{"formula": "beta-Si3N4", "case": "Vac_N–C_Si complex, charge 0, Cs symmetry", "xc": "HSE06 at r2SCAN's lattice", "average distance between the defect C atom and 3 neighboring N atoms [Å]": 1.459}